Calculated properties

crystal; case; method; remark; minimum O–O pair distance r_min [Å]; minimum O–Ti interatomic distance [Å]; minimum O–Si interatomic distance [Å]; minimum Ti–Ti pair distance r_min [Å]; minimum Ti–Si interatomic distance [Å]; minimum Si–Si pair distance r_min [Å]
Ti30Si45O25 as a non-crystalline solid; melt-quenched; PBEsol; "its elements have begun to separate, so it may depend on the cell's size; a learned potential made the glass"; 2.36; 1.78; 1.59; 2.75; 2.40; 2.27